Computed values

At the TASK level, O vacancy with added F near the amorphous HfO$_2$/amorphous SiO$_2$ interface (5.5 Å into the a-SiO$_2$ from interface 1) (remark: one site in one model; the same calculation in HSE06 missed its lab check) shows a (+1/-1) charge transition level above the VBM of amorphous HfO$_2$ of 3.68 eV.
At the G0W0@ωB97X-D3(BJ)//ωB97X-D3(BJ) level, gaseous IrCl(OH) (name: chloro(hydroxo)iridium) (remark: not checked against measurements) shows an IE of occupied level 7, numbered from the top with degenerate levels merged of 11.8 eV, an IE of occupied level 8, numbered from the top with degenerate levels merged of 12.4 eV, an IE of occupied level 9, numbered from the top with degenerate levels merged of 12.6 eV, an IE of occupied level 10, numbered from the top with degenerate levels merged of 12.7 eV, an IE of occupied level 11, numbered from the top with degenerate levels merged of 12.8 eV and an IE of occupied level 12, numbered from the top with degenerate levels merged of 13.8 eV.
At the rev-vdW-DF2 level, the TS for inward diffusion of Cl at Al-terminated Al$_3$Ti(110) (1.4 Cl atoms/nm² coverage, between the energetically preferred surface site and the preferred site 2.15 to 5 Å below the surface) (remark: the saddle leads to a state with a displaced host atom) shows a Cl vib. freq. (fixed host, lower of 2 modes ⊥ to path) of 226 1/cm and a frozen-host vibration frequency of the chlorine atom for the harder of its two modes transverse to the path of 327 1/cm.
At the DD-RSH-CAM level, the point defect $\mathrm{Pt_{i}}$ in BN (boron nitride) in F$\bar{4}$3m (remark: a lower state may be missing; the guest may have taken a host atom's site; a further charge may be stable; this method missed its lab check) shows a lowest stable defect charge state of -1 e.
At the HSE06 on r2SCAN geometries level, a Ga atom (bonded to 4 O; 3.42 Å from the defect) at interstitial H (charge +1; as a hydroxyl; nearest metals Ga at 2.5 Å, Ga at 2.5 Å, Ga at 2.8 Å, Zn at 3.1 Å and Zn at 3.3 Å) in a-Ga-Zn-O (cation ratio Ga:Zn = 5:1) (remark: such values missed their lab check; a learned potential made the glass) shows a nuclear quadrupole coupling constant C_Q of ⁷¹Ga of 21.4 MHz.
According to all-electron r2SCAN ΔSCF on r2SCAN+rVV10 geometries, a Ge atom (bonded to 3 H and Ge; one of 2 alike) of gaseous digermane (Ge2H6) (single molecule in vacuum) has a Ge 3d5/2 binding energy shift relative to Ge bonded to 4 H in gas-phase GeH$_4$ of -0.48 eV.
At the transition-state theory on r2SCAN+rVV10 level, the reaction Si-O + HCl → Si-Cl + H-O of one molecule with one Si-O bond in BPSG dielectric containing three boron and two phosphorus atoms per 14 silicon atoms (represented by Si$_{28}$B$_6$P$_4$O$_{75}$) (one bond selected for low E$_{TS}$, r = 1.61 Å, CN(attacked Si) = 4 O, CN(leaving O) = 2 Si, θ(Si–O–Si) = 140°) (remark: not checked against measurements; the glass is a bond-switching model; the highest of 2 saddles; the attacked bond doesn't fully break; no tunnelling or back reaction) shows a decadic logarithm of the kinetic prefactor in s⁻¹ with the zero-point vibrational term at 25 °C of 11.6, a log10 of the first-order rate constant in s⁻¹ at 400 °C for a molecule adjacent to the bond of 4.8, a log10 of the number of reactions per bond per second at 400 °C when equilibrated with the gas at 1 bar of -2.9, a decadic logarithm of the kinetic prefactor in s⁻¹ with the zero-point vibrational term at 400 °C of 12.2, a log10 of the first-order rate constant in s⁻¹ at 900 °C for a molecule adjacent to the bond of 8.1 and a log10 of the number of reactions per bond per second at 900 °C when equilibrated with the gas at 1 bar of 0.6.
At the r2SCAN+rVV10 level, Ca/Si co-substituted AlN in the layered hexagonal phase, kept flat, with cation-site fractions of 16.7% and 16.7%, respectively (epitaxially strained to the (0001) plane of the wurtzite phase at +2% biaxial strain, single Al$_{32}$Ca$_8$Si$_8$N$_{48}$ SQS) shows an ECN(Al) of 3.7, a mean bond length of aluminum atoms of 1.880 Å, an ECN(Ca) of 4.6, a mean bond length of calcium atoms of 2.201 Å, an ECN(Si) of 3.5 and a mean bond length of silicon atoms of 1.751 Å.
According to PBEsol on HSE06 geometries, the $\mathrm{N_{O}}$-$\mathrm{V_{O}}$ associate in rock salt magnesium oxide (charge 0, spin 1/2, about C2v symmetry, nucleus: N with 6 Mg at 2.04 to 2.09 Å, part of the defect, 4.74 Å from the atom with the most spin) has a ¹⁴N isotropic hyperfine coupling constant of 7.21 MHz, a nitrogen-14 anisotropic hyperfine parameter (A∥ − a)/2 of 2.89 MHz, a ¹⁴N nuclear quadrupole coupling constant of 0.89 MHz and a Voronoi atomic spin population ρ of 0.058 electrons.
According to HSE, a Si vacancy near the interface of SiO2 on Si(111) (4.7 Å into the Si from interface 2, at a site bonded to 4 Si) (remark: one site in one model; this method missed its lab check) has an isotropic Si-29 hyperfine coupling constant of the atom with the largest spin density, charge state -1 of -366.8 MHz.
At the r²SCAN level, Zr diffusion along the coincidence-site-lattice interface between Ir(111) and O-terminated α-quartz SiO$_2$(0001) (13:4 coincidence cell, rotation angle 13.9°, SiO$_2$ strained by -0.4% and -0.4%) (remark: this method missed its lab check; an idealized interface; metastable, as the host can rebuild around the defect; the defect probably lies lower away from the interface) shows a Zr interstitial(cy) energy relative to the Zr ground-state configuration there of 0.52 eV.
According to RPBE on rescaled rev-vdW-DF2 geometries, Rh substituting for one Ti atom at a depth of 5.1 Å in Si/Ti-terminated Ti$_5$Si$_3$(0001) (remark: the same calculation in rev-vdW-DF2 missed its lab check on pure metals) has a ΔE$_{sub}$ (Rh from Rh(s), Ti to Ti(s)) of 0.36 eV.
At the PBEsol on r2SCAN geometries level, Mg on Nb's site in NbB2 in P6/mmm (remark: not checked against measurements) shows a solution energy of Mg relative to bulk Mg and bulk Nb of 1.15 eV.
At the HSE level, the point defect $\mathrm{Y_{Sn}}$ in cassiterite (tin dioxide) (charge +1, spin 1, about C2v symmetry, nucleus: Sn with 6 O at 2.00 to 2.16 Å, 2.16 Å from the atom with the most spin, mean of 2 alike) (remark: the isotropic part lacks core polarization) shows an isotropic ¹¹⁹Sn hyperfine coupling constant A$_{iso}$ of 62.1 MHz and an axial component b of the tin-119 hyperfine tensor (A∥ = A$_{iso}$ + 2b) of 2.35 MHz.
According to r2SCAN on HSE06 geometries, the $\mathrm{Zr_{Ga}}$-$\mathrm{O_{i}}$ associate in monoclinic gallium oxide (charge 0, spin 1/2, on the Ga site with 6 O at a mean 2.00 Å, about C1 symmetry, nucleus: Ga with 4 O at 1.83 to 1.89 Å, 2.38 Å from the atom with the most spin) (remark: this charge is never the stable one) has a ⁶⁹Ga quadrupolar coupling constant C$_Q$ of 26.8 MHz and a Voronoi atomic spin population ρ of -0.006 electrons.
At the HSE06 (relaxed in HSE06) + transition-state theory with r2SCAN prefactors level, H interstitial in an amorphous Sn-Zn mixed oxide (Sn:Zn = 1:2 by moles of metal) (remark: a learned potential made the glass; the activation energy is too high, to judge by measurements on In-Ga-Zn oxides) shows a SD over samples of the activation energy for defect diffusion (charge +1, 100–400 °C) of 0.07 eV.
According to PBE0-D3(BJ)/SMD//B3LYP-D4, the aqueous cleavage of the Sn-O bond of Sn(OH)3-OZn(OH)(H2O)2 (a cluster model of an oxide of In, Ga, Zn or Sn, such as IGZO or ITO) by acid hydrolysis with H3O⁺ (hydrolysis reaction, 3 additional explicit waters, etchant concentration 1 mol/L) (remark: this method missed its lab check; the metal has fewer neighbors than in many solids, so may react far more easily than its film; the metal may hold too few waters; ωB97M-V's barriers on metals are below measured ones; forms with a further bridge, which can be much lower, were left out) has an activation free energy at 25 °C (largest rise from the reactants or any earlier minimum) of 44.1 kJ mol⁻¹ and a common logarithm of the transition-state theory (TST) rate per bond per second in 1 molar etchant at 25 °C of 5.1.
At the rev-vdW-DF2 level, an ordered monolayer of the phosphonic acid C6H7O3P (R-PO(OH)2 → RPO3H* + H*, R = phenyl, H* on a surface anion) on bare tetragonal SrTiO3(001), SrO-ended (Γ = 4.95 molecules nm⁻², 3/cell) (remark: this kind of calculation missed its lab check; such changes were mostly too negative) shows a surface-dipole contribution to the work function change on coating (vacuum-level step, no band bending) of 1.53 eV.
According to HSE, the point defect $\mathrm{Mn_{i}}$ in rhombohedral aluminum fluoride (remark: a lower state may be missing; the guest may have taken a host atom's site; this method missed its lab check) has a lowest stable defect charge state of -1 e.
According to r2SCAN+rVV10, the etch step (*O)(*Si)(*SiCl)SiCl + Cl2(g) → (*O)(*SiCl)SiCl2 + *SiCl (Cl2 breaking the Si-Si back bond; O inserted in one of its back bonds) on Si(100)-(2×1), with one Cl on each dimer atom (1.18 nm² cell) has a Δμ per cell along the outward normal (final minus initial surface, any gaseous product removed) of 0.03 e Å.
According to r2SCAN ΔSCF, a-In-Ga-O (cation ratio In:Ga = 2:1) (sample 5, generated by quenching, no defect introduced) (remark: such values missed their lab check; a learned potential made the glass) has a Δ[E$_B$(O 1s) − E$_B$(In 3d)] (mean binding energies, relative to crystalline In$_2$O$_3$) of -0.01 eV and a change in the average O 1s − Ga 2p binding energy difference relative to crystalline β-Ga$_2$O$_3$ of -0.43 eV.
At the HSE06 on r2SCAN geometries level, an O atom (bonded to 4 Zn at 1.93 to 2.26 Å) in a-Ga-Zn-O (cation ratio Ga:Zn = 1:2) (sample 4, generated by quenching, no defect introduced) (remark: such values missed their lab check; a learned potential made the glass) shows a ¹⁷O quadrupolar coupling constant C_Q of 3.92 MHz.
At the HSE level, the point defect $\mathrm{B_{i}}$ in C (carbon) in Fd$\bar{3}$m (net magnetization 1 μB (q = 0), 0 μB (q = -1)) (remark: the same atoms are lower as another defect; may be a broken-symmetry spin state; it has rearranged away from the named sites; such energies were too low in their lab check) shows an E$_{em}$ for electron capture at q = 0 (vertical, if radiative) of 1.77 eV, a vertical photoionisation energy for electron release from charge state -1 of 2.60 eV, a vertical emission energy for radiative capture of a hole by the defect in charge state -1 of 2.69 eV and a vertical absorption energy for exciting a valence band electron to the defect at charge 0 of 3.52 eV.
According to G0W0@ωB97X-D3(BJ)//ωB97X-D3(BJ), gaseous RuCl2(CO)4 (name: tetracarbonyldichlororuthenium) (remark: not checked against measurements) has an IE of occupied level 1, numbered from the top with degenerate levels merged of 9.7 eV, an IE of occupied level 2, numbered from the top with degenerate levels merged of 9.9 eV, an IE of occupied level 3, numbered from the top with degenerate levels merged of 10.1 eV, an IE of occupied level 4, numbered from the top with degenerate levels merged of 10.2 eV, an IE of occupied level 5, numbered from the top with degenerate levels merged of 11.6 eV and an IE of occupied level 6, numbered from the top with degenerate levels merged of 11.7 eV.
According to PBE0-D3(BJ)//ωB97X-D3(BJ), gaseous MnCp(CO)(CNMe) (name: carbonyl(cyclopentadienyl)(methyl isocyanide)manganese) (remark: not checked against measurements; a ground state's spin is unsure) has a VIE of 5.98 eV, an adiabatic ionisation potential (AIP) of 5.80 eV, a VEA of 0.16 eV and an electron affinity E(optimized neutral) − E(optimized anion) of 0.96 eV.
According to PBE0-D3(BJ)/SMD//B3LYP-D4, the aqueous oxidation of the Si-Si bond of SiH(OH)-Si on an edge of a ten-atom cage cut from silicon and capped with H, as on a (100) face (a cluster model of silicon) by H2O2 with HCl (3 further explicit waters, etchant at 1 mol/L, its parts already together, multistep oxidation) (remark: this method missed its lab check; the change with temperature is unreliable) has a common logarithm of the transition-state theory (TST) rate per bond per second with 1 molar pre-associated etchant at 80 °C of -2.8.
At the HSE level, the $\mathrm{N_{C}}$-$\mathrm{V_{C}}$ associate in 4H-silicon carbide (h and k C sites, moment 0 μB for q = +1 and 1 μB for q = 0, metastable structure for q = +1) (remark: such values missed their lab check) shows a 0 K emission peak width (FWHM) for capture of a CBM electron by the +1 charge state of 0.40 eV and an emission linewidth at 0 K for hole capture by the 0 charge state of 0.39 eV.
According to HSE, O_i near the a-HfO$_2$/a-In$_2$O$_3$ interface (located 2.4 Å from interface 1 within a-HfO$_2$, at q = +2 bonded to 1 Hf + 2 O, at q = -2 bonded to 2 Hf + 2 In) (remark: one site in one model; the glass itself may hold the carrier; the defect moves or rebonds away from this site; its depth differs with its charge; this method missed its lab check; includes rebonding) has a ΔQ (+2/+1) of 23.0 amu^½ Å.
At the r²SCAN level, an O atom (bonded to 1 In and 2 Ga at 1.85 to 2.09 Å) in amorphous indium gallium zinc oxide with an atomic ratio of In:Ga:Zn = 3:2:1 (sample 8, generated by quenching, no defect introduced) (remark: such values missed their lab check; a learned potential made the glass) shows a ¹⁷O quadrupolar coupling constant C_Q of 4.78 MHz and a η (EFG) of 0.33.
According to r2SCAN+rVV10//rev-vdW-DF2, the reaction MoO$_2$Br$_2$(g) + 8/3 SiH$_3$CH$_3$(g) → MoSi$_2$(s) + 2/3 SiBr$_3$CH$_3$(g) + 2 CO(g) + 7 H$_2$(g) (remark: this method missed its lab check, putting depositions too far uphill) has an E$_{elec}$(products) − E$_{elec}$(reactants) of 2.51 eV, a reaction free energy at 200 °C with each gas at 1 bar of -1.40 eV, a reaction free energy at 300 °C with each gas at 1 bar of -2.05 eV and a reaction free energy at 400 °C with each gas at 1 bar of -2.72 eV.
At the r2SCAN-D4//ωB97X-D3(BJ) level, the reactant complex of the gas-phase abstraction MoHCp(CO)3 + Cl → MoCp(CO)3 + HCl (spin doublet) (remark: not checked against measurements) shows a H(298 K) − ΣH(free reactants, 298 K) of -113.0 kJ mol⁻¹.
At the r²SCAN level, interfacial Sn in the Rh(111)/Ti-TiN(111) coincidence interface (Ti-terminated TiN) (one solute atom per 1.00 nm², with TiN strained -0.4% and -0.4% to fit a 16:13 surface-cell match at 13.9° rotation) (remark: not checked against measurements; an idealized interface, with no sites tried inside the TiN; the conductor would break within itself first) shows a surface segregation energy E$_{seg}$^surf relative to substitution in bulk Rh, solute on the TiN fracture surface (negative if bound) of -0.22 eV.